Computed values

- tetragonal CmVO4 in No. 141: r2SCAN+U phonon mean free path at 50% cumulative lattice thermal conductivity at 600 K (BTE, r2SCAN+U) 23.5 nm, relative weight of four-phonon processes in the scattering of heat-conducting phonons at 600 K (r2SCAN+U Boltzmann transport) 14.6 %